Computed values

1. SrPd12 in Immm: r2SCAN+D3(BJ) DOS within ~0.4 eV of E_F 1.307 states/eV per atom
2. MgMn2O8 in P-3m1, sheet, 1 layer: rVV10 ionization energy 8.47 eV
3. TaNbGe in Pnma, (001) surface, film thickness 4.2 Å: PBEsol+DMFT largest local d moment surviving at long times in the paramagnet 0.088 Bohr magnetons, largest instantaneous d-electron local moment 1.745 Bohr magnetons, ratio of the quasiparticle effective mass to the band mass 1.053
4. W5Mo4 in I4/mmm, (101) surface, film thickness 11.9 Å: r2SCAN+SOC DOS within ~0.2 eV of E_F 0.700 states/eV per atom
5. Hf3Ti2N5 in I4/mmm, Sn substituting for Hf (site 2 of 2), 1 in 15: HSE06 DOS within ~0.4 eV of E_F 0.299 states/eV per atom
6. La4RuSn in C2/c, Ca_La center (next to 8 La, 2 Ru and 2 Sn), 1-in-16 replacement: HSE06 (remark: doubtful: it includes the strain energy of another functional's geometry) substitution energy 0.17 eV
7. HfNi2Si2 in I4/mmm, Au_Hf center, 1-in-5 replacement: LDA DOS within ~0.4 eV of E_F 0.524 states/eV per atom
8. Mg2Sc2Au2AgZn in P-4m2, Ag_Au^{×} center (site 2 of 2), supercell of 32 atoms: r²SCAN DOS within ~0.4 eV of E_F 0.501 states/eV per atom
9. NbSe2Br2 in C2/m, sheet, 1 layer: HSE06+D3 ionization energy 5.92 eV
10. SnSi5 in Cmc21, In_Si center (site 2 of 5), 1-in-30 replacement: PBEsol DOS within ~0.4 eV of E_F 0.096 states/eV per atom
11. AcCN2F in P21/m, (010) surface, 6.2 Å film: r²SCAN electron affinity χ 1.00 eV
12. LiSrBi in Pnma, (100) surface, film thickness 4.0 Å: PBEsol ionization energy 2.77 eV